DFT results

According to RPBE-D3//r2SCAN+rVV10, AlCl3 on the bare Y2O3(111) surface, bixbyite structure (coverage 0.52 per nm², intact) (remark: not checked against measurements; at best metastable, as a reacted form is lower in r2SCAN+rVV10) has an adsorption energy using one-half the total energy of free Al2Cl6 as the zero of -3.02 eV.
According to DFT-r2SCAN, Ga-doped Si3Ge (P-4m2, 2.08% of Si sites substituted, 7.5×10²⁰ cm⁻³) (ordered alloy, periodic array of neutral dopants, site beside 2 Si and 2 Ge, at the undoped r2SCAN lattice, site symmetry mm2, no spin-orbit coupling) (remark: the same calculation in HSE06 missed its lab check; another form is close in energy, and other methods may prefer it) has a calculated Δ(EC − EV) of the pristine host with the same density p of jellium-compensated holes of 0.016 eV, a hole optical effective mass (undoped host, same hole concentration, jellium background) of 0.345 mₑ and a ħω_p (unscreened, undoped host with jellium background, equal hole density) of 1.74 eV.